DFT results

Formula  Space group  Case  Functional  Remark  Surface energy σ [J m-2]
(111) Au5HfY surface  P4/nmm  -  r²SCAN  -  1.07
WNiP6  C2/m  (010) surface  r²SCAN  perhaps lowered by a distortion  0.62
ZrGe  Cmcm  (010) surface  r²SCAN  -  1.18
CuGaSi2As4  I-42m  (110) surface  r²SCAN  may be polar  0.75
Zn2AlPN4  I-4  (123) surface  r²SCAN  may be polar  2.72
ZrIr  Pnma  (101) surface  r²SCAN  -  1.93
Ba3Bi2O  Cmcm  (151) surface  r²SCAN+rVV10  perhaps lowered by a distortion  0.57
(001) IrTe4Y surface  Pnma  -  r²SCAN+rVV10  perhaps lowered by a distortion  0.61
(10-1) AgMg3O12P3Pd surface  C2/c  -  r²SCAN+rVV10  -  1.05
(211) cubic CZr2 surface  -  -  r²SCAN  -  2.32
(01-12) Ru4Sc2WZr surface  R-3m  -  LDA  -  2.71
NiWN2  P63/mmc  (10-13) surface  r²SCAN  -  2.42
(103) Hg5K16Te8 surface  P4/mmm  -  r²SCAN+rVV10  -  0.31
(310) Cd4O5Zn surface  I4/m  -  r²SCAN+rVV10  -  0.95
(001) As3Cd2SbSn2 surface  C2  -  r²SCAN+rVV10  -  0.65
(110) Ga2I8Mg surface  C2/m  -  r²SCAN+rVV10  -  0.09